Compound, Space group, System, Theory, Theoretical widest band gap in the vicinity of the Fermi level [eV], Theoretical energy gap between occupied and unoccupied states [eV]
BaCa2Ti2H14, I4/mmm, "point defect V_H⁰ (4-fold site), 38-atom simulation cell", r2SCAN meta-GGA, 1.873, 0.193